{"formula": "AlGeO3", "sg": "P-31m", "case": "temperature: 300, grain: 5", "xc": "DFT (r2SCAN)", "max. principal κ_L (300 K, BTE, r2SCAN) [W m-1 K-1]": 50.60, "isotopically pure average lattice thermal conductivity at room temperature (r2SCAN, BTE) [W m-1 K-1]": 46.37, "four-phonon contribution to the total scattering rate of heat-carrying phonons at room temperature (BTE, r2SCAN) [%]": 2.0, "phonon MFP at 50% of cumulative κ_L at room temperature from the Boltzmann transport equation with r2SCAN [nm]": 207.3, "κ_ph,a (300 K, r2SCAN BTE) [W m-1 K-1]": 50.60, "κ_L along b at room temperature (r2SCAN, phonon BTE) [W m-1 K-1]": 50.60}
{"formula": "L10 NiPt", "xc": "r2SCAN+rVV10", "average volume per atom [Å^3/atom]": 13.0}
{"formula": "Y2SeCl2", "sg": "R-3m", "xc": "r2SCAN+D4", "formation enthalpy [eV/atom]": -2.23}
{"formula": "Ba3Ge2As4", "sg": "P21/c", "xc": "r2SCAN+rVV10", "computed smallest valence-to-conduction band separation at the same k-point [eV]": 1.09}
{"formula": "RbNa2HoI6", "sg": "C2", "xc": "r2SCAN+rVV10", "mass density [g/cm^3]": 3.98, "decomposition energy ΔE_d (compound minus competing phases) [meV per atom]": 25}
{"formula": "thortveitite-type Sc2Ge2O7", "sg": "C2/m", "xc": "r2SCAN+rVV10", "mass density [g/cm^3]": 4.24, "decomposition energy ΔE_d (compound minus competing phases) [meV per atom]": 37, "cohesive energy per atom [eV/atom]": 6.13}
{"formula": "Ag2HgSnTeS3", "sg": "Cm", "xc": "r2SCAN+rVV10", "lowest mode Grüneisen parameter among Γ-point phonons above 50 cm⁻¹": -0.08, "−∂ln ω/∂ln V of the highest-frequency phonon at Γ": 1.36, "pressure derivative of the highest Raman-active phonon frequency [cm⁻¹ per GPa]": 10.13, "pressure coefficient of the highest zone-center phonon frequency [cm⁻¹ per GPa]": 10.13, "highest Γ-point phonon frequency without LO–TO splitting [cm⁻¹]": 339, "bulk modulus K under hydrostatic loading [GPa]": 45}
{"formula": "YIr3B2", "sg": "P6/mmm", "xc": "DFT (r2SCAN)", "shear modulus G [GPa]": 134, "Young's modulus [GPa]": 344}
{"formula": "Cr5SiB2", "sg": "I4/mcm", "case": "wavelength: 350, thickness: 10", "xc": "DFT (PBEsol)", "CIE b*": -1, "C*_ab": 2, "solar absorptance of a flat surface [%]": 39, "visible light transmission (VLT) at 10 nm film thickness [%]": 22, "hyperbolic window width ΔE [eV]": 0.00, "reflectance contrast between polarisations at 350 nm [points]": 0}
{"formula": "DyCd", "sg": "Pm-3m", "xc": "DFT (r2SCAN)", "minimum over directions of the r2SCAN phonon-limited resistivity ρ at room temperature [μΩ-cm]": 36.09}
{"formula": "AgBTe2", "sg": "I-42d", "xc": "DFT (r2SCAN)", "formation enthalpy [eV/atom]": 0.14}
{"formula": "Sc2S3", "sg": "Fddd", "xc": "DFT (r2SCAN)", "K_0 [GPa]": 62}